{"formula": "Au-Ag-Zn compound Au2Ag8Zn", "sg": "No. 12", "case": "(110) slab, film thickness 7.8 Å", "xc": "DFT-r2SCAN", "mean distance to the nearest neighbour [Å]": 2.784, "distance between the film's outermost nuclei [Å]": 7.125, "shortest distance between two atoms [Å]": 2.710}
{"formula": "VRhSb (vanadium rhodium antimonide)", "sg": "No. 216", "case": "(110) slab, film thickness 8.5 Å", "xc": "DFT-PBEsol", "mean distance to the nearest neighbour [Å]": 2.493, "distance between the film's outermost nuclei [Å]": 6.824, "shortest distance between two atoms [Å]": 2.311}
{"formula": "Y8InSe4 (yttrium indium selenide)", "sg": "No. 87", "case": "(101) slab, film thickness 3.8 Å", "xc": "DFT-r2SCAN", "mean distance to the nearest neighbour [Å]": 2.859, "distance between the film's outermost nuclei [Å]": 3.125, "shortest distance between two atoms [Å]": 2.827}
{"formula": "IrAg2CuAl4", "sg": "P3m1", "case": "(11-20) surface, 4.2 Å film", "xc": "DFT-r2SCAN", "mean distance to the nearest neighbour [Å]": 2.508, "distance between the film's outermost nuclei [Å]": 2.815, "shortest distance between two atoms [Å]": 2.401}
{"formula": "Mg-La-Co compound MgLa2Co2", "sg": "No. 127", "case": "(101) slab, film thickness 8.7 Å", "xc": "DFT-r2SCAN", "mean distance to the nearest neighbour [Å]": 2.372, "distance between the film's outermost nuclei [Å]": 8.797, "shortest distance between two atoms [Å]": 2.162}
{"formula": "NpAu2Si2", "sg": "I4/mmm", "case": "(100) surface, 4.2 Å film", "xc": "DFT-PBEsol", "mean distance to the nearest neighbour [Å]": 2.582, "distance between the film's outermost nuclei [Å]": 2.327, "shortest distance between two atoms [Å]": 2.493}
{"formula": "NbSiC2", "sg": "No. 31", "case": "(100) slab, film thickness 6.3 Å", "xc": "DFT-r2SCAN", "mean distance to the nearest neighbour [Å]": 1.877, "distance between the film's outermost nuclei [Å]": 4.694, "shortest distance between two atoms [Å]": 1.789}
{"formula": "Ti-Ni-Bi compound Ti4NiBi2", "sg": "No. 140", "case": "(101) slab, film thickness 10.8 Å", "xc": "DFT-r2SCAN", "mean distance to the nearest neighbour [Å]": 2.582, "distance between the film's outermost nuclei [Å]": 10.02, "shortest distance between two atoms [Å]": 2.326}
{"formula": "K2TlCl3", "sg": "Immm", "case": "(001) surface, 6.7 Å film", "xc": "DFT-HSE06", "mean distance to the nearest neighbour [Å]": 3.153, "distance between the film's outermost nuclei [Å]": 4.543, "shortest distance between two atoms [Å]": 3.105}
{"formula": "Sc2N (scandium nitride)", "sg": "No. 141", "case": "(001) slab, film thickness 7.1 Å", "xc": "DFT-r2SCAN", "mean distance to the nearest neighbour [Å]": 2.206, "distance between the film's outermost nuclei [Å]": 5.052, "shortest distance between two atoms [Å]": 2.193}
{"formula": "CdSiSb2", "sg": "No. 122", "case": "(110) slab, film thickness 4.5 Å", "xc": "DFT-HSE06", "mean distance to the nearest neighbour [Å]": 2.564, "distance between the film's outermost nuclei [Å]": 3.548, "shortest distance between two atoms [Å]": 2.480}
{"formula": "AlB2-type TaB2", "sg": "No. 191", "case": "(11-20) slab, film thickness 9.3 Å", "xc": "DFT-r2SCAN", "mean distance to the nearest neighbour [Å]": 1.983, "distance between the film's outermost nuclei [Å]": 7.758, "shortest distance between two atoms [Å]": 1.747}
{"formula": "Ti-Cr-Zn compound Ti2CrZn", "sg": "No. 123", "case": "(110) slab, film thickness 8.7 Å", "xc": "DFT-r2SCAN", "mean distance to the nearest neighbour [Å]": 2.540, "distance between the film's outermost nuclei [Å]": 6.474, "shortest distance between two atoms [Å]": 2.442}
{"formula": "Hf2TiNbN4 (hafnium titanium niobium nitride)", "sg": "No. 119", "case": "(100) slab, film thickness 11.0 Å", "xc": "DFT-r2SCAN", "mean distance to the nearest neighbour [Å]": 2.160, "distance between the film's outermost nuclei [Å]": 9.228, "shortest distance between two atoms [Å]": 2.078}
{"formula": "YScIr", "sg": "Pnma", "case": "(001) surface, 4.3 Å film", "xc": "DFT-r2SCAN", "mean distance to the nearest neighbour [Å]": 2.641, "distance between the film's outermost nuclei [Å]": 2.638, "shortest distance between two atoms [Å]": 2.583}
{"formula": "Ti-Ta compound TiTa2", "sg": "No. 139", "case": "(110) slab, film thickness 9.3 Å", "xc": "DFT-r2SCAN", "mean distance to the nearest neighbour [Å]": 2.718, "distance between the film's outermost nuclei [Å]": 6.847, "shortest distance between two atoms [Å]": 2.695}